rhombohedral NbMn(10-10) [R-3m], 4.3 Å film / DFT-LDA (remark: doubtful: it includes the strain energy of another functional's geometry) / surface energy per unit area 2.63 J m-2
ferroelectric NaNO2(010), 8.1 Å film / LAK / ionisation energy 6.61 eV
GeSb2Te4 [R3m] / PET-MAD-S 1.6 (machine-learned potential) (remark: doubtful: it includes the strain energy of another functional's geometry) / formation energy per atom -0.10 eV/atom [experimental value: GeSb2Te4 (layered tetradymite-like, R-3m): formation enthalpy = -79.14 kJ/mol (298 K, silver-saturated, extrapolated from 455-505 K, EMF of galvanic cells)]
orthorhombic OsS2(100) [Pnnm], 4.5 Å film / DFT (PBEsol) / calculated band gap 0.00 eV [experimental value: bulk OsS2 (Pa-3): optical gap = 2.0 eV (300 K, direct)]